Calculated properties

| Formula | Space group | Functional | Result | lab value |
|---|---|---|---|---|
| K2Na4BiAs | Pmm2 | r²SCAN | density 2.865 g/cm³; mean distance to the nearest neighbour 3.164 Å; lattice constant a 5.244 Å; lattice constant b 6.826 Å; lattice constant c 7.352 Å; mean distance from the Na site to its 6 nearest neighbours 3.137 Å | - |
| LuSi | Cmcm | r²SCAN | density 8.501 g/cm³; mean distance to the nearest neighbour 2.668 Å; lattice constant a 4.136 Å; lattice constant b 10.23 Å; lattice constant c 3.749 Å; mean distance from the Lu site to its 7 nearest neighbours 2.917 Å | density 8.461 g/cm³ (X-ray), a = 4.15, c = 3.75 Å (on the paper's own axes) |
| MoN$_2$Ta | P$\bar{6}$ | r²SCAN | density 11.38 g/cm³; mean distance to the nearest neighbour 2.063 Å; lattice constant a 5.178 Å; lattice constant c 5.747 Å; mean distance from the Mo site to its first shell of neighbours 2.084 Å | - |
| Ti5Pt3 | Im-3m | r²SCAN | density 10.96 g/cm³; mean distance to the nearest neighbour 2.728 Å; lattice constant a 6.299 Å; mean distance from the Pt site to its 8 nearest neighbours 2.728 Å | - |
| HfTaSe2Te2 | P-3m1 | r2SCAN+rVV10 | density 8.162 g/cm³; mean distance to the nearest neighbour 2.730 Å; lattice constant a 3.723 Å; lattice constant c 13.09 Å; mean distance from the Ta site to its 6 nearest neighbours 2.794 Å | - |
| Sr2SiO4 | I4/mmm | r²SCAN | density 5.285 g/cm³; mean distance to the nearest neighbour 2.028 Å; lattice constant a 3.705 Å; lattice constant c 12.24 Å; mean distance from the Sr site to its 9 nearest neighbours 2.587 Å | Sr2SiO4 (orthorhombic, Pnma): density 4.5 g/cm³ (298 K) |
| N$_2$ScY | P4/nmm | r²SCAN | density 5.101 g/cm³; mean distance to the nearest neighbour 2.256 Å; lattice constant a 3.349 Å; lattice constant c 9.393 Å; mean distance from the Y site to its 6 nearest neighbours 2.396 Å | - |
| Ga3Al2N4Sb | R3m | r²SCAN | density 5.170 g/cm³; mean distance to the nearest neighbour 1.993 Å; lattice constant a 3.134 Å; lattice constant c 49.95 Å; mean distance from the Sb site to its 4 nearest neighbours 3.025 Å | - |
| O$_4$PV | I4$_1$/amd | r²SCAN | density 4.122 g/cm³; mean distance to the nearest neighbour 1.625 Å; lattice constant a 6.391 Å; lattice constant c 5.756 Å; mean distance from the P site to its 8 nearest neighbours 2.279 Å | - |
| ErFO | P4/nmm | PBEsol | density 9.938 g/cm³; mean distance to the nearest neighbour 2.270 Å; lattice constant a 3.354 Å; lattice constant c 6.010 Å; mean distance from the O site to its 13 nearest neighbours 2.659 Å | ErFO (phase not stated): density 8.65 g/cm³ |
| CdGaZr$_6$ | Pm$\bar{3}$ | r²SCAN | density 7.071 g/cm³; mean distance to the nearest neighbour 2.844 Å; lattice constant a 5.554 Å; mean distance from the Cd site to its 12 nearest neighbours 3.109 Å | - |
| CuInNi$_2$ | Pmmm | r²SCAN | density 9.478 g/cm³; mean distance to the nearest neighbour 2.528 Å; lattice constant a 2.892 Å; lattice constant b 3.261 Å; lattice constant c 5.495 Å; shortest distance from Ni to another atom 2.478 Å | - |